When aqueous-phase Si(CH2CH2CF3)(OH)2-OSiH3 (starting species, no attack yet on the dash-marked bond) is calculated with B3LYP-D4/C-PCM, the Si-O distance (bond to the leaving group) is 1.628 Å.
We ran B3LYP-D4/C-PCM on the third intermediate in the aqueous cleavage of the Si-O bond of SiF3-OAs(OH)2 (a cluster model of arsenic-doped oxide) by F⁻ (3 further explicit waters, etchant at 1 mol/L, associative path; at this point: adduct) and found that its Si-O distance (bond to the leaving group) is 1.973 Å.
When the first transition state in the aqueous cleavage of the Si-O bond of Si(OH)-O at a bridgehead of the cage Si(OSiH2O)3SiH (a cluster model of SiO2) by HF (3 further explicit waters, etchant at 1 mol/L, associative path; at this point: Si-F forms and H transfer) is calculated with B3LYP-D4/C-PCM, the Si-O distance (bond to the leaving group) is 1.642 Å, the magnitude of the imaginary frequency is 184 cm-1, the Si-F distance (forming bond) is 2.217 Å and the angle between the forming bond and the bond to the leaving group is 81 degrees.
When aqueous-phase Si(OH)3-OSn(OH)3 (starting species, no attack yet on the dash-marked bond) is calculated with B3LYP-D4/C-PCM, the Si-O distance (bond to the leaving group) is 1.633 Å.
When the first transition state in the aqueous cleavage of the Si-O bond of Si(OH)F2-OH by HF (3 further explicit waters, etchant at 1 mol/L, associative path; at this point: Si-F forms and H transfer) is calculated with B3LYP-D4/C-PCM, the Si-O distance (bond to the leaving group) is 1.616 Å, the magnitude of the imaginary frequency is 220 cm-1, the Si-F distance (forming bond) is 2.254 Å and the angle between the forming bond and the bond to the leaving group is 85 degrees.
We ran B3LYP-D4/C-PCM on the third transition state in the aqueous cleavage of the Si-O bond of Si(OSiH3)(OH)2-OSiH3 (a cluster model of SiO2) by HF with HCl (3 further explicit waters, etchant at 1 mol/L, its parts already together, associative path; at this point: H transfer) and found that its Si-O distance (bond to the leaving group) is 1.862 Å and its magnitude of the imaginary frequency is 449 cm-1.
We ran B3LYP-D4/C-PCM on the second intermediate in the aqueous cleavage of the Si-O bond of Si(NH2)2(OH)-OSiH3 (a cluster model of silicon oxynitride) by HF (3 further explicit waters, etchant at 1 mol/L, associative path; at this point: adduct) and found that its Si-O distance (bond to the leaving group) is 1.669 Å.
When the product complex of the gas-phase ligand exchange Ir(acac)(CO)2 + SiH3N(CH3)2 → Ir(N(CH3)2)(CO)2 + SiH3OC(CH3)(CHC(CH3)(O)) (singlet; acac: acetylacetonate) is calculated with ωB97X-D3(BJ), the Si-O distance (bond that the reaction forms) is 1.69 Å and the Si-O Mayer bond order (bond that the reaction forms) is 0.98.
When the second transition state in the aqueous cleavage of the Si-O bond of Si(OH)3-OSi(OH)F2 (a cluster model of SiO2) by acid hydrolysis with H3O⁺ (3 further explicit waters, etchant at 1 mol/L, associative path; at this point: H transfer) is calculated with B3LYP-D4/C-PCM, the Si-O distance (bond to the leaving group) is 1.870 Å and the magnitude of the imaginary frequency is 398 cm-1.
When the second transition state in the aqueous cleavage of the Si-O bond of Si(CH3)(OH)2-OSiH3 (a cluster model of a low-k organosilicate) by HF with acetic acid (3 further explicit waters, etchant at 1 mol/L, its parts already together, associative path; at this point: H transfer) is calculated with B3LYP-D4/C-PCM, the Si-O distance (bond to the leaving group) is 1.744 Å and the magnitude of the imaginary frequency is 466 cm-1.
When the 2nd TS for Si-O cleavage with HF2⁻(aq) as the etching species and the Si(OH)3-OSi(OH)3 cluster standing in for SiO2 (2 further explicit waters, etchant at 1 mol/L, associative path; at this point: Si-O breaks and H transfer) is calculated with B3LYP-D4/C-PCM, the Si-O distance (bond to the leaving group) is 1.933 Å and the magnitude of the imaginary frequency is 132 cm-1.
We ran B3LYP-D4/C-PCM on the intermediate in the aqueous cleavage of the Si-O bond of Si(CH3)2(CH2OC(O)(C(CH3)(=CH2)))-OCH2CH3 by OH⁻ (3 further explicit waters, etchant at 1 mol/L, associative path; at this point: adduct) and found that its Si-O distance (bond to the leaving group) is 1.831 Å.
We ran B3LYP-D4/C-PCM on the second intermediate in the aqueous cleavage of the Si-O bond of Si(OH)3-OAl(OH)3⁻ (a cluster model of a silicate of Al) by OH⁻ (3 further explicit waters, etchant at 1 mol/L, associative path; at this point: adduct) (remark: continuum solvation is poor at so high a charge) and found that its Si-O distance (bond to the leaving group) is 1.950 Å.
We ran B3LYP-D4/C-PCM on the first intermediate in the aqueous cleavage of the Si-O bond of Si(OSi(OH)3)2F-OSi(OH)3 (a cluster model of SiO2) by water (3 further explicit waters, in pure water, associative path; at this point: adduct) and found that its Si-O distance (bond to the leaving group) is 1.685 Å.
We ran B3LYP-D4/C-PCM on the intermediate in the aqueous cleavage of the Si-O bond of Si(CH3)-O at a corner of the cage Si4O6, whose other corners bear H (a cluster model of a low-k organosilicate) by HF with H3O⁺ (3 further explicit waters, etchant at 1 mol/L, its parts already together, associative path; at this point: adduct) and found that its Si-O distance (bond to the leaving group) is 1.790 Å, its Si-F distance (new bond) is 1.809 Å and its angle between the new bond and the bond to the leaving group is 177 degrees.
We ran B3LYP-D4/C-PCM on the first transition state in the aqueous cleavage of the Si-O bond of Si(CH=CH2)(OH)2-OSiH3 (a cluster model of a low-k film or a silane's monolayer) by water (3 further explicit waters, in pure water, associative path; at this point: Si-O forms and 2 H transfers) and found that its Si-O distance (bond to the leaving group) is 1.794 Å, its magnitude of the imaginary frequency is 695 cm-1, its Si-O distance (forming bond) is 1.805 Å and its angle between the forming bond and the bond to the leaving group is 176 degrees.